Crystal & System & Theory & Result \\
\hline
Nb-doped Pd(111) (one substitutional dopant, site 2.3 Å below the surface) & - & rev-vdW-DF2 & Nb z-coordinate relative to the top atoms of the clean slab (positive towards vacuum) -2.18 Å; Nb displacement from the ideal lattice site 0.09 Å; shortest Nb–Pd distance 2.70 Å; Bader charge on Nb 1.52 e; max. host atom displacement 0.04 Å \\
Nb substituting for one Ni atom at a depth of 2.1 Å in Al/Ni-terminated NiAl(110) & - & rev-vdW-DF2 & Nb z-coordinate relative to the top atoms of the clean slab (positive towards vacuum) -1.81 Å; Nb displacement from the ideal lattice site 0.33 Å; shortest Nb–Ni distance 2.56 Å; shortest Nb–Al distance 2.63 Å; Bader charge on Nb -0.25 e; max. host atom displacement 0.41 Å \\
Nb in place of one Ru atom in the top plane of the Ru(10-10) surface & - & rev-vdW-DF2 & Nb z-coordinate relative to the top atoms of the clean slab (positive towards vacuum) 0.14 Å; Nb displacement from the ideal lattice site 0.14 Å; shortest Nb–Ru distance 2.65 Å; Bader charge on Nb 1.01 e; max. host atom displacement 0.08 Å \\
Si-terminated PtSi(011) with one Pt atom 4.0 Å below the surface replaced by Nb & axes b < a < c & rev-vdW-DF2 & Nb z-coordinate relative to the top atoms of the clean slab (positive towards vacuum) -3.73 Å; Nb displacement from the ideal lattice site 0.31 Å; shortest Nb–Si distance 2.48 Å; shortest Nb–Pt distance 2.88 Å; Bader charge on Nb 0.91 e; max. host atom displacement 0.22 Å \\
Nb in place of one Rh atom 3.3 Å below the Si-terminated MnP-type RhSi(011) surface & axes b < a < c & rev-vdW-DF2 & Nb z-coordinate relative to the top atoms of the clean slab (positive towards vacuum) -3.12 Å; Nb displacement from the ideal lattice site 0.22 Å; shortest Nb–Si distance 2.56 Å; shortest Nb–Rh distance 2.71 Å; Bader charge on Nb 1.07 e; max. host atom displacement 0.28 Å \\
Nb in place of one Si atom 3.1 Å below the Ni-terminated δ-Ni2Si(100) surface & axes b < a < c & rev-vdW-DF2 & Nb z-coordinate relative to the top atoms of the clean slab (positive towards vacuum) -2.89 Å; Nb displacement from the ideal lattice site 0.18 Å; shortest Nb–Ni distance 2.38 Å; Bader charge on Nb 1.12 e; max. host atom displacement 0.26 Å \\
Nb_Ni defect 3.3 Å beneath the Ni/Si-terminated (010) surface of NiSi & axes b < a < c & rev-vdW-DF2 & Nb z-coordinate relative to the top atoms of the clean slab (positive towards vacuum) -3.18 Å; Nb displacement from the ideal lattice site 0.31 Å; shortest Nb–Si distance 2.45 Å; shortest Nb–Ni distance 2.68 Å; Bader charge on Nb 0.77 e; max. host atom displacement 0.38 Å \\